Relaxed structures from a DFT study of interstitial H near the interface of amorphous SiO2 on β-Ga2O3(010)

They can include metastable forms and reference structures, such as a clean host or a free molecule. Learned potentials proposed many of the starting structures, and made any amorphous part.

A periodic cell (Ga64HO176Si40, charge +1), relaxed in r2SCAN:
281
Lattice="12.2476 0 0 -2.7362 11.2917 0 0 0 24.9266" pbc="T T T"
O 1.22 3.083 0.146
O 9.933 2.719 0.445
O 8.75 5.122 0.353
Ga 9.792 6.712 0.448
Ga 6.724 5.081 0.515
O 7.633 10.491 0.531
Ga 0.213 4.522 0.578
Ga 4.109 0.926 0.66
O 6.098 1.35 0.824
O 5.223 4.194 0.775
O 4.597 7.031 0.79
O 8.407 8.051 0.763
O 3.972 9.605 0.784
O 1.127 6.085 0.88
O 2.226 0.655 1.018
O 0.587 8.796 1.001
Ga 5.565 10.364 0.97
Ga -2.142 11.193 0.974
Ga 2.891 6.382 1.206
O -1.498 6.805 2.037
O -0.732 4.114 2.168
Ga 0.411 7.428 2.188
Ga 2.884 9.531 2.206
O -2.221 9.772 2.174
O 0.005 1.166 2.295
Ga 4.455 3.822 2.309
O 6.93 5.883 2.276
Ga 7.079 1.515 2.405
Ga 1.872 1.779 2.449
O 3.775 2.12 2.373
O 7.808 3.211 2.375
Ga 9.735 3.376 2.368
Ga 5.668 7.202 2.388
O 6.335 8.927 2.355
O 1.783 10.948 2.361
O 8.351 0.179 2.496
O 3.156 5.126 2.525
O 2.45 7.69 2.514
Ga 8.274 9.068 2.465
Ga 0.267 4.287 3.72
Ga 7.231 4.561 3.736
O 9.234 4.794 3.719
Ga 9.864 6.54 3.677
Ga -1.073 9.931 3.68
Ga 11.23 0.878 3.765
O 9.978 2.213 3.804
O 0.871 6.041 3.827
O 8.602 7.87 3.841
O 0.059 8.502 3.768
O 3.957 9.624 3.827
O 2.275 0.393 3.887
Ga 4.295 0.668 3.883
O 6.105 1.301 3.934
O 1.534 2.968 3.859
O 5.401 3.999 3.904
O 4.756 6.924 3.941
Ga 5.783 10.201 3.923
O 7.839 10.42 3.858
Ga 2.901 6.361 3.985
O -0.756 3.977 5.229
O -0.055 1.067 5.337
Ga 1.783 1.657 5.342
Ga 9.673 3.399 5.323
O 7.06 5.684 5.336
O -1.462 6.695 5.273
Ga 0.346 7.339 5.284
Ga 2.98 9.387 5.347
O -2.019 9.676 5.287
Ga 7.126 1.418 5.444
O 3.759 1.969 5.394
O 7.738 3.168 5.358
Ga 4.393 3.728 5.429
Ga 5.864 7.054 5.411
O 2.365 7.603 5.446
O 6.373 8.842 5.365
Ga 8.38 9.093 5.365
O 1.721 10.717 5.411
O 8.345 0.05 5.451
O 3.157 5.139 5.488
H 1.661 5.341 6.008
O 0.946 5.716 6.612
O 9.987 2.184 6.813
O 1.529 2.807 6.839
Ga 0.162 4 6.792
O 9.233 4.697 6.815
Ga 9.787 6.471 6.816
O 8.593 7.867 6.828
Ga -1.028 9.818 6.838
O 2.298 0.305 6.898
Ga 4.262 0.599 6.939
Ga 11.202 0.823 6.862
O 6.08 1.168 6.938
Ga 7.23 4.471 6.861
O 0.115 8.361 6.908
O 3.965 9.521 6.91
Ga 5.819 10.103 6.907
O 7.854 10.368 6.876
O 5.374 3.917 6.978
Ga 3.122 6.371 7.027
O 4.908 6.877 6.971
Ga 1.796 1.615 8.323
O 7.724 3.058 8.331
Ga 9.699 3.286 8.333
O -0.726 3.925 8.344
Ga 8.355 9.065 8.336
O 8.316 0.023 8.412
O -0.024 0.966 8.392
O 3.185 5.098 8.45
O 7.137 5.652 8.398
O -1.453 6.595 8.379
O 2.321 7.568 8.375
O 6.352 8.814 8.407
Ga 2.955 9.351 8.444
O -2.031 9.591 8.373
Ga 7.043 1.341 8.492
O 3.767 1.955 8.471
Ga 0.333 7.301 8.528
O 1.7 10.689 8.502
Ga 4.445 3.744 8.617
Ga 5.906 7.001 8.55
O 10.057 2.062 9.839
O 1.45 2.765 9.799
Ga 0.287 4.17 9.836
O 9.318 4.542 9.76
O 8.535 7.783 9.753
Ga 7.362 4.346 9.899
O 0.895 5.896 9.857
Ga 9.722 6.359 9.884
Ga 5.807 10.132 9.865
O 7.832 10.337 9.875
O 2.251 0.199 9.953
Ga 4.208 0.627 10.031
Ga 11.258 0.734 9.951
O 6.021 1.168 10.02
Ga 2.892 6.262 9.984
O 4.792 6.878 9.991
O 3.947 9.583 9.961
Ga -1.106 9.726 9.956
O 5.515 4.099 10.085
O -0.081 8.247 10.082
O 7.856 3.083 11.245
Ga 1.755 1.649 11.273
Ga 9.729 3.176 11.312
O 3.478 5.059 11.344
O 2.363 7.558 11.294
Ga 8.134 8.745 11.298
O 3.599 1.859 11.408
O -0.64 3.807 11.415
O 7.244 5.714 11.391
Ga 5.311 5.751 11.378
O 9.91 9.582 11.399
O 8.169 0.105 11.482
O 6.303 9.132 11.497
O 0.053 0.825 11.598
Ga 6.992 1.536 11.573
Ga 3.07 9.205 11.566
O 9.871 6.159 11.693
Ga 0.58 7.182 11.702
O 1.608 10.398 11.766
Ga 3.467 3.501 12.187
O 1.65 3.158 12.543
Si 8.432 6.238 12.482
Si -2.251 10.773 12.503
Si 5.567 10.154 12.578
O 0.604 5.672 12.744
Si 0.3 4.12 12.772
O 8.151 7.772 12.83
O -0.03 8.527 12.76
O 9.833 2.285 12.893
O -0.701 11.094 12.854
O 5.892 1.531 12.982
O 4.146 9.556 12.97
Si 0.56 9.988 12.988
O 5.084 6.282 13.123
O 4.61 3.761 13.706
O 9.049 10.429 13.714
O 8.521 5.298 13.783
O 6.447 10.629 13.817
O -0.385 3.466 14.069
Si 5.741 2.543 14.186
Si 10.534 2.551 14.307
Si 4.547 5.403 14.324
O 7.103 3.274 14.535
O 1.101 10.048 14.507
Si 7.797 10.865 14.669
O 2.999 5.546 14.801
O 10.809 1.118 15.028
Si 8.299 4.256 14.994
O 9.604 3.394 15.312
O 5.085 1.832 15.448
O 5.535 5.435 15.568
O 1.315 7.539 15.576
Si 1.279 9.157 15.855
O 7.709 9.918 15.952
Si 2.331 6.353 16.065
O 7.931 4.971 16.384
O 7.063 7.402 16.404
O 2.692 9.579 16.509
O 5.207 9.245 16.593
Si 6.636 5.883 16.667
O 3.606 7.114 16.734
Si 6.769 8.925 16.81
Si 4.634 2.025 16.975
O 0.157 9.526 16.962
O 3.112 1.5 17.053
O 1.619 5.3 17.098
Si 3.833 8.665 17.18
O 4.708 3.585 17.414
O 5.583 1.19 17.984
O 6.112 5.612 18.176
O 0.813 1.916 18.297
O 10.535 2.198 18.384
O 7.027 9.073 18.379
O 8.776 11.011 18.437
Si 2.33 1.419 18.465
O 7.98 2.043 18.522
Si 1.082 5.502 18.644
Si -0.001 9.714 18.569
Si 5.271 4.352 18.745
O -0.53 5.415 18.752
O 3.721 8.636 18.8
Si 11.733 1.258 18.906
O 1.584 7.001 18.942
O -1.139 8.674 19.023
O -0.471 11.195 18.967
Si 6.525 1.756 19.178
Si 9.264 2.714 19.233
O 9.38 4.319 19.363
O 1.354 9.492 19.426
Si 7.869 10.011 19.354
O 3.105 2.359 19.517
O 6.067 3.252 19.631
Si 2.362 8.24 19.602
O 4.091 4.837 19.729
O 1.602 4.474 19.796
Si 10.555 5.307 19.877
O 9.841 6.716 20.142
Si 2.982 3.779 20.296
Si 10.163 8.28 20.254
O 8.776 9.067 20.271
O 6.912 10.864 20.338
O 6.469 0.721 20.407
O 11.669 1.196 20.545
O 9.274 2.144 20.753
O 2.647 7.837 21.124
Si 10.178 0.87 21.183
O -1.001 4.876 21.299
O -1.376 8.671 21.657
Si 5.753 0.391 21.826
O 4.241 0.951 21.813
O 3.2 3.423 21.863
O 3.222 10.116 22.165
Si 2.852 8.589 22.533
O 10.077 0.598 22.727
Si 3.434 2.025 22.75
O -0.237 2.893 22.847
Si 11.103 4.226 22.752
O 9.523 3.826 22.943
O 6.545 1.226 22.961
O 1.918 1.442 22.965
O 4.071 7.739 23.244
Si -1.869 8.74 23.177
O 1.508 8.446 23.429
O 8.826 9.311 23.353
Si 0.769 2.106 23.842
O 10.346 7.273 23.797
O 6.377 6.261 24.047
O -0.878 9.714 24.015
O -0.871 5.016 24.148
O 4.074 2.227 24.191
Si 5.293 7.422 24.22
O 6.223 8.805 24.297
Si 7.01 1.573 24.419
O 7.489 3.155 24.406
Si 9.008 3.726 24.443
O -0.147 0.874 24.494
Ga 10.202 0.943 24.462
Si 0.715 9.451 24.472
O 1.546 10.794 24.454
Si 7.809 9.095 24.561
O 8.334 0.652 24.778

A periodic cell (Ga64HO176Si40, net moment 1 μB), relaxed in r2SCAN:
281
Lattice="12.2476 0 0 -2.7362 11.2917 0 0 0 24.9266" pbc="T T T"
O 1.218 3.091 0.128
O 8.749 5.13 0.331
O 9.944 2.726 0.424
Ga 6.733 5.119 0.515
Ga 9.783 6.728 0.461
O 7.634 10.505 0.521
Ga 0.213 4.533 0.579
Ga 4.117 0.914 0.66
O 6.102 1.361 0.815
O 5.249 4.198 0.75
O 4.612 7.046 0.786
O 8.398 8.064 0.756
O 3.97 9.619 0.773
O 1.105 6.1 0.889
O 2.224 0.66 1
O 0.567 8.811 0.991
Ga 5.562 10.377 0.975
Ga -2.15 11.203 0.979
Ga 2.885 6.389 1.186
O -1.501 6.817 2.041
O -0.72 4.116 2.174
Ga 0.414 7.444 2.195
Ga 2.887 9.524 2.201
O -2.227 9.776 2.166
O 0.01 1.175 2.3
Ga 4.458 3.834 2.275
O 6.943 5.913 2.269
O 1.793 10.957 2.339
Ga 7.08 1.544 2.401
Ga 1.879 1.794 2.426
O 3.78 2.128 2.358
O 7.83 3.231 2.365
Ga 9.749 3.392 2.377
Ga 5.662 7.219 2.397
O 6.331 8.951 2.356
O 8.349 0.203 2.492
O 3.141 5.116 2.497
O 2.44 7.692 2.5
Ga 8.269 9.081 2.468
Ga 0.286 4.299 3.732
Ga 7.25 4.595 3.732
O 9.246 4.816 3.738
Ga 9.879 6.566 3.692
Ga -1.079 9.927 3.677
Ga 11.249 0.897 3.784
O 10.008 2.243 3.824
O 8.598 7.886 3.844
O 0.056 8.507 3.776
O 3.947 9.643 3.82
O 2.286 0.395 3.869
Ga 4.303 0.67 3.868
O 6.101 1.323 3.929
O 1.535 2.96 3.857
O 5.43 4.005 3.857
O 0.869 6.049 3.858
O 4.725 6.915 3.927
Ga 5.773 10.222 3.921
O 7.834 10.447 3.866
Ga 2.868 6.314 3.994
Ga 1.803 1.652 5.304
Ga 9.688 3.426 5.335
O -0.722 4.021 5.265
O 7.027 5.707 5.341
O -1.46 6.728 5.298
Ga 0.366 7.365 5.334
Ga 2.969 9.394 5.343
O -2.055 9.727 5.276
O 8.338 0.069 5.445
O -0.035 1.143 5.37
Ga 7.13 1.445 5.439
O 3.746 2.006 5.408
O 7.74 3.193 5.351
Ga 4.452 3.758 5.389
Ga 5.79 7.057 5.427
O 2.364 7.615 5.42
O 6.341 8.847 5.365
Ga 8.351 9.107 5.361
O 1.721 10.749 5.407
O 3.14 5.07 5.467
O 9.946 2.19 6.813
Ga 0.164 4.338 6.803
O 9.231 4.714 6.819
Ga 9.753 6.502 6.817
O 8.56 7.889 6.823
Ga -1.065 9.866 6.826
O 2.26 0.382 6.889
Ga 4.272 0.62 6.94
Ga 11.176 0.849 6.864
O 6.084 1.19 6.936
O 1.554 2.985 6.878
Ga 7.23 4.49 6.856
O 0.884 6.011 6.89
O 0.134 8.491 6.899
O 3.947 9.552 6.907
Ga 5.8 10.118 6.899
O 7.834 10.391 6.875
H 2.347 3.541 6.976
O 5.389 3.906 6.976
Ga 2.932 6.292 6.957
O 4.789 6.844 6.956
O 7.726 3.076 8.344
Ga 9.709 3.305 8.328
O -0.698 3.909 8.328
Ga 8.327 9.069 8.332
O 8.313 0.034 8.414
O -0.036 1 8.388
Ga 1.803 1.513 8.425
O 3.122 5.015 8.421
O 7.105 5.668 8.392
O -1.496 6.618 8.374
Ga 0.343 7.241 8.419
O 2.347 7.562 8.418
O 6.323 8.81 8.396
Ga 2.937 9.337 8.437
O -2.068 9.633 8.366
Ga 7.048 1.356 8.488
O 3.747 1.965 8.465
Ga 5.831 6.995 8.494
O 1.702 10.709 8.501
Ga 4.469 3.748 8.62
O 10.06 2.078 9.842
O 1.443 2.73 9.832
Ga 0.288 4.146 9.844
O 9.323 4.555 9.761
O 8.524 7.791 9.753
Ga 7.365 4.363 9.89
O 0.887 5.872 9.917
Ga 2.874 6.264 9.948
Ga 9.724 6.377 9.89
Ga -1.108 9.672 9.933
Ga 5.788 10.126 9.853
O 7.811 10.34 9.88
O 2.241 0.174 9.952
Ga 11.243 0.735 9.95
O 6.02 1.187 10.019
O 4.765 6.861 9.97
O -0.079 8.201 10.021
O 3.932 9.598 9.96
Ga 4.225 0.594 10.056
O 5.519 4.098 10.098
Ga 1.749 1.627 11.319
O 7.855 3.105 11.255
Ga 9.728 3.192 11.313
O 3.469 5.053 11.327
O 2.372 7.537 11.312
Ga 8.11 8.741 11.291
O 3.595 1.834 11.423
O -0.638 3.794 11.432
O 7.231 5.724 11.392
Ga 5.296 5.753 11.36
O 9.9 9.562 11.391
O 8.171 0.112 11.482
O 6.278 9.124 11.493
O 0.039 0.808 11.61
Ga 7.002 1.548 11.563
Ga 0.577 7.136 11.643
Ga 3.067 9.184 11.557
O 9.855 6.155 11.703
O 1.604 10.393 11.748
Ga 3.469 3.497 12.161
Si 8.415 6.242 12.482
Si -2.262 10.748 12.494
O 1.657 3.152 12.563
Si 5.553 10.157 12.569
O -0.036 8.502 12.702
Si 0.303 4.117 12.785
O 0.592 5.669 12.774
O 8.135 7.777 12.833
O -0.71 11.072 12.843
O 9.82 2.291 12.896
O 5.905 1.526 12.976
O 4.13 9.568 12.968
Si 0.548 9.956 12.956
O 5.07 6.283 13.112
O 4.615 3.757 13.694
O 9.052 10.418 13.723
O 8.497 5.302 13.789
O 6.442 10.618 13.811
O -0.382 3.448 14.08
Si 5.739 2.538 14.176
Si 10.527 2.547 14.306
Si 4.544 5.395 14.308
O 1.081 10.009 14.482
O 7.097 3.263 14.555
Si 7.789 10.858 14.661
O 2.997 5.526 14.797
O 10.794 1.11 15.027
Si 8.293 4.253 14.994
O 9.603 3.398 15.313
O 5.072 1.821 15.433
O 5.532 5.437 15.555
O 1.3 7.513 15.573
Si 1.261 9.133 15.836
O 7.695 9.917 15.95
Si 2.325 6.332 16.055
O 7.925 4.969 16.386
O 7.057 7.4 16.405
O 2.673 9.562 16.491
O 5.189 9.234 16.576
Si 6.628 5.881 16.657
O 3.594 7.101 16.726
Si 6.752 8.923 16.802
O 0.142 9.506 16.946
O 3.104 1.491 17.041
Si 4.625 2.017 16.959
O 1.618 5.279 17.092
Si 3.817 8.653 17.166
O 4.698 3.577 17.398
O 5.573 1.184 17.971
O 6.096 5.608 18.165
O 0.804 1.899 18.282
O 10.525 2.173 18.368
O 6.995 9.078 18.372
O 8.773 10.991 18.434
Si 2.322 1.406 18.452
O 7.97 2.03 18.51
Si 1.077 5.485 18.635
Si -0.016 9.696 18.553
Si 5.259 4.345 18.729
O -0.534 5.401 18.731
O 3.707 8.629 18.786
Si 11.726 1.24 18.895
O 1.58 6.983 18.937
O -0.477 11.181 18.95
O -1.158 8.663 19.009
Si 6.515 1.749 19.167
Si 9.259 2.696 19.218
O 9.379 4.301 19.341
Si 7.855 9.998 19.35
O 1.339 9.473 19.411
O 3.097 2.346 19.504
O 6.059 3.248 19.613
Si 2.353 8.227 19.596
O 4.078 4.825 19.711
O 1.592 4.455 19.787
Si 10.552 5.289 19.86
O 9.83 6.696 20.116
Si 10.148 8.259 20.241
Si 2.974 3.765 20.288
O 8.755 9.037 20.254
O 6.91 10.855 20.337
O 6.459 0.718 20.397
O 11.666 1.187 20.532
O 9.269 2.133 20.739
O 2.643 7.83 21.117
Si 10.177 0.864 21.181
O -0.998 4.863 21.276
O -1.392 8.646 21.641
Si 5.747 0.386 21.822
O 4.236 0.948 21.801
O 3.201 3.415 21.851
O 3.216 10.109 22.141
Si 2.855 8.584 22.528
O 10.08 0.598 22.722
Si 3.431 2.018 22.748
Si 11.113 4.221 22.738
O -0.236 2.882 22.822
O 9.531 3.838 22.928
O 6.54 1.218 22.953
O 1.915 1.441 22.953
O 4.083 7.746 23.228
Si -1.873 8.732 23.169
O 8.827 9.315 23.342
O 1.514 8.441 23.424
Si 0.767 2.107 23.834
O 10.338 7.27 23.799
O 6.383 6.276 24.027
O -0.868 9.711 23.974
O -0.839 5.019 24.116
O 4.075 2.221 24.184
Si 5.3 7.436 24.218
O 6.226 8.822 24.277
Si 7.014 1.575 24.409
O 7.499 3.149 24.376
Si 9.01 3.73 24.429
O 1.545 10.796 24.431
O -0.147 0.879 24.487
Ga 10.201 0.953 24.461
Si 0.714 9.451 24.461
Si 7.808 9.108 24.554
O 8.334 0.65 24.764

A periodic cell (Ga64HO176Si40, net moment 1 μB), relaxed in r2SCAN:
281
Lattice="12.2476 0 0 -2.7362 11.2917 0 0 0 24.9266" pbc="T T T"
O 1.195 3.133 0.138
O 8.735 5.137 0.329
O 9.943 2.736 0.443
Ga 6.74 5.224 0.521
Ga 9.776 6.731 0.478
Ga 0.119 4.511 0.611
O 7.762 10.546 0.567
Ga 4.106 0.94 0.67
O 6.111 1.34 0.825
O 5.366 4.164 0.775
O 4.738 7.134 0.836
O 8.414 8.085 0.779
O 3.949 9.671 0.761
Ga 2.809 6.27 0.899
O 2.209 0.682 1.034
O 0.475 8.858 0.967
Ga 5.564 10.36 0.982
Ga -2.189 11.257 1.014
O 0.919 6.044 1.096
O -1.563 6.834 2.08
Ga 4.453 3.876 2.247
O -0.787 4.083 2.222
Ga 0.374 7.491 2.154
Ga 2.877 9.512 2.181
O -2.22 9.818 2.207
O 0.011 1.226 2.341
O 6.985 5.942 2.311
Ga 7.071 1.528 2.408
O 3.79 2.155 2.364
O 7.831 3.21 2.397
Ga 9.719 3.351 2.406
O 3.158 5.163 2.432
Ga 5.684 7.24 2.414
O 2.406 7.693 2.398
O 6.353 8.981 2.382
O 1.779 10.945 2.361
O 8.356 0.199 2.503
Ga 1.901 1.803 2.479
Ga 8.29 9.095 2.487
Ga 0.233 4.294 3.746
Ga 7.256 4.598 3.729
Ga 9.843 6.557 3.714
Ga -1.058 9.926 3.698
Ga 11.237 0.888 3.803
O 5.443 4.004 3.847
O 9.235 4.8 3.78
Ga 2.861 6.443 3.806
O 0.056 8.476 3.78
O 3.952 9.612 3.814
O 2.285 0.405 3.904
Ga 4.31 0.64 3.893
O 6.11 1.306 3.95
O 9.987 2.222 3.865
O 1.556 3.005 3.905
O 4.733 6.906 3.936
O 8.587 7.894 3.869
Ga 5.779 10.21 3.921
O 7.839 10.441 3.897
O 0.926 5.988 3.971
H 2.405 4.417 5.235
O -0.72 4.016 5.307
O -1.464 6.709 5.3
Ga 0.372 7.304 5.337
Ga 2.992 9.361 5.347
O -2.03 9.7 5.295
O -0.046 1.085 5.368
Ga 1.782 1.66 5.368
O 3.789 1.944 5.394
O 7.74 3.175 5.383
Ga 9.698 3.424 5.363
Ga 4.577 3.618 5.395
O 3.186 4.969 5.404
O 7.024 5.692 5.355
Ga 5.795 7.045 5.434
O 2.407 7.566 5.409
O 6.345 8.828 5.385
Ga 8.365 9.106 5.381
O 1.732 10.695 5.415
O 8.344 0.04 5.457
Ga 7.154 1.421 5.452
O 9.954 2.173 6.833
O 1.564 2.885 6.828
Ga 0.28 4.205 6.828
O 9.231 4.707 6.838
Ga 9.774 6.485 6.828
O 8.578 7.874 6.834
Ga -1.039 9.841 6.844
O 2.294 0.339 6.9
Ga 4.274 0.576 6.941
Ga 11.193 0.839 6.879
O 6.086 1.172 6.938
Ga 7.248 4.48 6.871
O 0.926 5.947 6.894
O 4.767 6.79 6.942
O 0.141 8.438 6.894
O 3.957 9.52 6.917
Ga 5.811 10.093 6.911
O 7.843 10.376 6.891
O 5.4 3.902 6.991
Ga 2.9 6.31 6.994
Ga 1.795 1.665 8.307
O 7.734 3.061 8.35
Ga 9.729 3.297 8.339
O -0.688 3.918 8.337
Ga 8.342 9.053 8.342
O 8.308 0.015 8.418
O -0.012 0.98 8.395
O 3.146 5.064 8.449
O 7.104 5.663 8.393
O -1.488 6.605 8.388
Ga 0.345 7.216 8.436
O 2.339 7.575 8.429
O 6.322 8.785 8.395
O -2.048 9.606 8.375
Ga 7.049 1.346 8.493
O 3.764 1.956 8.476
Ga 5.815 6.974 8.493
Ga 2.95 9.338 8.455
O 1.71 10.694 8.502
Ga 4.431 3.747 8.613
O 10.073 2.062 9.845
O 1.455 2.752 9.82
O 9.321 4.542 9.766
O 8.526 7.778 9.762
Ga 11.264 0.721 9.946
Ga 0.283 4.153 9.857
Ga 7.362 4.344 9.891
O 0.89 5.875 9.924
Ga 9.722 6.364 9.896
Ga -1.084 9.685 9.941
Ga 5.797 10.114 9.862
O 7.818 10.33 9.868
O 2.261 0.17 9.971
Ga 4.203 0.627 10.02
O 6.018 1.17 10.018
Ga 2.883 6.266 9.975
O 4.775 6.868 9.986
O -0.072 8.2 10.027
O 3.942 9.586 9.975
O 5.513 4.095 10.078
O 7.854 3.082 11.25
Ga 1.761 1.614 11.275
Ga 9.726 3.168 11.316
O 3.476 5.045 11.338
O 2.375 7.536 11.324
Ga 8.127 8.732 11.302
O 3.603 1.842 11.42
O -0.645 3.789 11.435
Ga 5.303 5.738 11.363
O 7.236 5.704 11.393
O 9.907 9.562 11.389
O 8.171 0.104 11.486
O 6.3 9.128 11.502
O 0.051 0.805 11.601
Ga 6.991 1.531 11.567
Ga 3.066 9.187 11.576
O 9.861 6.149 11.704
Ga 0.578 7.14 11.654
O 1.61 10.377 11.78
Ga 3.457 3.491 12.178
Si 8.42 6.227 12.484
Si -2.253 10.748 12.496
O 1.647 3.136 12.552
Si 5.563 10.153 12.577
O -0.041 8.492 12.72
Si 0.302 4.107 12.784
O 0.6 5.659 12.766
O 8.139 7.76 12.838
O 9.823 2.28 12.902
O -0.707 11.061 12.863
O 5.901 1.522 12.983
O 4.146 9.553 12.978
Si 0.55 9.946 12.977
O 5.076 6.276 13.111
O 4.612 3.754 13.701
O 9.043 10.413 13.709
O 8.505 5.282 13.786
O 6.442 10.623 13.822
O -0.383 3.45 14.084
Si 5.736 2.533 14.184
Si 10.532 2.542 14.312
Si 4.548 5.396 14.313
O 1.082 9.999 14.504
O 7.095 3.257 14.561
Si 7.795 10.856 14.666
O 3.005 5.532 14.809
O 10.81 1.107 15.03
Si 8.294 4.243 14.999
O 9.602 3.384 15.319
O 5.065 1.818 15.438
O 5.543 5.439 15.552
O 1.31 7.512 15.599
Si 1.274 9.132 15.86
O 7.703 9.918 15.956
Si 2.338 6.333 16.076
O 7.933 4.969 16.386
O 7.069 7.403 16.397
O 2.69 9.56 16.507
O 5.203 9.236 16.607
Si 6.638 5.885 16.655
O 3.61 7.1 16.744
Si 6.767 8.921 16.813
Si 4.625 2.023 16.966
O 0.163 9.515 16.973
O 3.103 1.499 17.056
O 1.633 5.279 17.112
Si 3.828 8.651 17.192
O 4.704 3.586 17.394
O 5.573 1.192 17.977
O 6.103 5.619 18.161
O 0.814 1.901 18.305
O 10.533 2.162 18.373
O 7.027 9.063 18.382
O 8.785 10.988 18.445
Si 2.334 1.413 18.474
O 7.974 2.024 18.51
Si 0 9.7 18.58
Si 5.263 4.357 18.725
O -0.528 5.396 18.738
Si 1.084 5.487 18.653
O 3.711 8.626 18.81
Si 11.735 1.237 18.909
O 1.585 6.984 18.96
O -1.156 8.673 19.013
O -0.454 11.188 18.976
Si 6.518 1.76 19.169
Si 9.264 2.687 19.219
O 9.38 4.291 19.331
O 1.345 9.466 19.449
Si 7.867 9.998 19.363
O 3.109 2.36 19.52
O 6.069 3.264 19.607
Si 2.363 8.22 19.631
O 4.082 4.841 19.704
O 1.595 4.46 19.808
Si 10.541 5.292 19.849
O 9.8 6.696 20.061
Si 10.146 8.249 20.235
Si 2.987 3.782 20.3
O 8.769 9.053 20.281
O 6.912 10.855 20.343
O 6.459 0.741 20.406
O 11.669 1.183 20.546
O 9.273 2.129 20.742
O 2.663 7.813 21.148
Si 10.179 0.862 21.19
O -1.032 4.897 21.285
O -1.383 8.579 21.639
Si 5.746 0.398 21.827
O 4.246 0.984 21.822
O 3.227 3.448 21.862
O 3.194 10.117 22.112
Si 2.885 8.595 22.548
O 10.087 0.6 22.733
Si 11.086 4.232 22.737
Si 3.445 2.057 22.766
O -0.23 2.915 22.81
O 9.513 3.818 22.928
O 6.558 1.185 22.974
O 1.925 1.488 22.963
O 4.16 7.838 23.24
Si -1.846 8.739 23.165
O 8.85 9.312 23.342
O 1.546 8.459 23.452
Si 0.771 2.153 23.834
O 10.396 7.309 23.86
O -0.837 9.767 23.891
O 6.449 6.379 24.027
O -0.901 5.014 24.132
O 4.077 2.256 24.21
Si 5.343 7.52 24.271
O 6.26 8.935 24.344
Si 7.034 1.55 24.426
O 7.515 3.112 24.378
Si 9 3.729 24.435
Si 0.711 9.485 24.443
O 1.55 10.826 24.446
O -0.136 0.927 24.492
Ga 10.216 0.97 24.47
Si 7.861 9.154 24.583
O 8.364 0.632 24.788
